Task: estimate the HSE06 result for ordered In0.5Al0.5N (P3m1, trigonal).
Answer: magnetization M 0.00 μ_B/atom

Q: What does r2SCAN give for CuAlOSe (P4/nmm, tetragonal)?
A: The magnetization M is 0.00 μ_B/atom.

Q: What does anisotropic Eliashberg theory in r2SCAN give for Nb2GeC MAX phase (P63/mmc)?
A: The anisotropic Eliashberg Tc with the r2SCAN functional (incl. SOC correction, if any) is 0.5 K.

Q: What does r2SCAN give for Ag2SiSe3(0 1 0) (Cc, monoclinic)?
A: The γ_surf is 0.39 J m⁻².